DFT results

According to r²SCAN, an In atom (bonded to 6 O at 2.10 to 2.42 Å) in InGaZnO₄ in a low-density amorphous state at 4.75 g/cm³ (undefected host, quenched structure no. 1) (remark: such values missed their lab check, which had only other elements; a learned potential made the glass) has a quadrupole coupling C_Q of ¹¹⁵In of 189 MHz and a field-gradient asymmetry η of 0.62.